First-principles data

A15 V3Ga in Pm-3n; r²SCAN; ratio of absorption cross-section to particle volume for a small sphere suspended in water at wavelengths of 400 to 700 nm: 11 μm²/μm³; ratio of absorption cross-section to particle volume for a small sphere suspended in water at wavelengths of 700 to 1350 nm: 4.2 μm²/μm³
Ni₂FeV in P4/mmm; r²SCAN; Vzz(Ni): -1.32 ×10²¹ V/m²; EFG asymmetry parameter η at the Ni site: 0.32; magnitude of e²qQ/h at the Ni site: 5.19 MHz; highest zero-field quadrupole resonance frequency of the Ni nuclei: 2.64 MHz
Sn₃AsSe₂ in C2/c; r2SCAN+rVV10; dNN(Sn–As): 2.85 Å; dNN(Sn–Se): 2.90 Å
Bi₄Ni₃Hf₃ in I-43d; r²SCAN; bandgap pressure coefficient αP: 4.1 meV/GPa; theoretical change in band gap per unit volumetric strain: -0.48 eV; theoretical volume deformation potential of the minimum direct band gap: -1.29 eV; modulus of hydrostatic compression: 118 GPa
BaIn2(P2O7)2 in C2/c; r²SCAN; n-type DOS effective mass: 0.51 m_0; NC (300 K): 9.1e+18 cm⁻³; splitting between the lowest and second-lowest conduction bands: 1.15 eV; hole effective mass: 6.3 m_0; density-of-states mass md* for holes: 7.1 m_0; effective density of states in the valence band at 300 K: 4.7e+20 cm⁻³
MnRaF₆ in R-3m; r2SCAN+U; magnetic moment at the Mn site: 2.50 μB
Cu₃YSe₃ in R-3; r2SCAN+SOC; SO split-off energy: 0.18 eV; spin splitting ΔEVB: 0.00 meV; linear spin-splitting coefficient for holes: 0.00 eV Å; conduction-electron spin splitting: 0.00 meV; spin-splitting coefficient α for conduction electrons: 0.00 eV Å
In₂CuRbBr₈ in R-3; r2SCAN+rVV10; energy offset between the first and second valence bands: 0.00 eV
ordered Ta₀.₂Nb₀.₈Rh in P4/mmm; r²SCAN; 5d-projected local density of states at the Fermi level per eV per tantalum atom: 0.92; 4d-projected local density of states at the Fermi level per eV per niobium atom: 0.96; 4d-projected local density of states at the Fermi level per eV per rhodium atom: 0.42
AlRu₂Ca₂ in Immm; r²SCAN; reflectance dip wavelength: 420 nm; reflectance at the dip: 46 %
Ti₃NSe₃ in P2₁/m; r²SCAN; theoretical E_gap: 0.00 eV
Cr₄InAgSe₈ in F-43m; r²SCAN; Vzz(Ag): 0.00 ×10²¹ V/m²; Vzz(In): 0.00 ×10²¹ V/m²; Vzz(Cr): -1.13 ×10²¹ V/m²; EFG asymmetry parameter η at the Cr site: 0.00; magnitude of e²qQ/h at the Cr site: 4.11 MHz; highest zero-field quadrupole resonance frequency of the Cr nuclei: 2.05 MHz
PtNiCaO₄ in Imma; r2SCAN+U; Vzz(Ca): -1.64 ×10²¹ V/m²; EFG asymmetry parameter η at the Ca site: 0.59; magnitude of e²qQ/h at the Ca site: 1.62 MHz; highest zero-field quadrupole resonance frequency of the Ca nuclei: 0.334 MHz; Vzz(Ni): 6.48 ×10²¹ V/m²; EFG asymmetry parameter η at the Ni site: 0.14
Sn₄InPd₃Ba₂ in P-4m2; r²SCAN; 5p orbital population per Ba atom (occupied states): 6.0; centroid of the occupied Ba 5p PDOS (EF = 0): -13.51 eV; 4d orbital population per Pd atom (occupied states): 9.4; centroid of the occupied Pd 4d PDOS (EF = 0): -2.97 eV; 5s orbital population per In atom (occupied states): 1.1; centroid of the occupied In 5s PDOS (EF = 0): -6.08 eV
RuDySr₂O₆ in P2₁/c; r²SCAN; 46 component of the elastic stiffness tensor in Voigt notation: 4.9 GPa
V₄RhS₈ in P-1; r²SCAN; volume scaling exponent of the magnetic moment: 0.81; modulus of hydrostatic compression: 72.3 GPa
Ga₅ZnBa₂ in Cmcm; r²SCAN; 5d-projected local density of states at the Fermi level per eV per barium atom: 0.38; 3d-projected local density of states at the Fermi level per eV per zinc atom: 0.005; 4s-projected local density of states at the Fermi level per eV per gallium atom: 0.018; 4p-projected local density of states at the Fermi level per eV per gallium atom: 0.20
MgMn₆P₆O₂₄ in P1; r2SCAN+U; dNN(P–O): 1.49 Å; dNN(Mn–O): 1.87 Å; dNN(Mg–O): 1.95 Å
InNi₂MnN in P4/mmm; r²SCAN; Im ε_inter at ħω = 3 eV: 15; Im ε_inter at ħω = 5 eV: 9.0
Mg3Ag12Ga in P4/mmm; r²SCAN; Vzz(Ga): -0.56 ×10²¹ V/m²; EFG asymmetry parameter η at the Ga site: 0.00; magnitude of e²qQ/h at the Ga site: 2.31 MHz; highest zero-field quadrupole resonance frequency of the Ga nuclei: 1.16 MHz
PdWTi₂ in P4/mmm; r²SCAN; DOS at the Fermi level (SOC included): 0.63 per eV per atom
MgY₂La in P4mm; r²SCAN; enthalpy of formation: -0.03 eV/atom
YScCmSbO₇ in Imma; r²SCAN; theoretical minimum vertical gap between the valence and conduction bands: 3.17 eV
LiAcCl4 in I41/a; r2SCAN+rVV10 shifted to the HSE06 gap; long-wavelength index of refraction: 1.76; high-frequency dielectric constant: 3.11; refractive index at 589 nm: 1.79; static electronic birefringence: 0.018; birefringence at 589 nm: 0.019; V-number: 47
Cd₂K₂TeO₆ in C2/m; r²SCAN; me*: 0.39 m_0
Mn₅NiS₈ in F-43m; r²SCAN; magnetization: 0.42 T; spin polarization ratio at the Fermi level: 99 %
Al₂InAu₂ in P6₃/mmc; r²SCAN; 3p orbital population per Al atom (occupied states): 2.1; centroid of the occupied Al 3p PDOS (EF = 0): -3.93 eV
Ce3GeO8 in I-42m; r2SCAN shifted to the HSE06 gap; energy at which direct absorption first reaches 1 per micrometre: 3.42 eV; theoretical E_onset − Eg: 0.02 eV; energy at which direct absorption first reaches 10 per micrometre: 3.53 eV; direct-transition absorption coefficient α(589 nm): 0.00 per μm; maximum theoretical PV efficiency for a 0.5-micrometer-thick absorber (direct absorption only): 1.6 %
NpCe₂Cs₂S₆ in C2/m; r2SCAN+rVV10; volume: 33.1 Å³ per atom
ZnNi₄Ca₂As₃ in P-4m2; r²SCAN; enthalpy of formation: -0.67 eV/atom
CrFeF₆ in R-3; r2SCAN+U; 15 component of the elastic stiffness tensor in Voigt notation: -0.3 GPa
RhFeF in P2/m; r²SCAN; Vzz(Fe): -4.84 ×10²¹ V/m²; EFG asymmetry parameter η at the Fe site: 0.03; Vzz(Rh): 7.10 ×10²¹ V/m²; EFG asymmetry parameter η at the Rh site: 0.03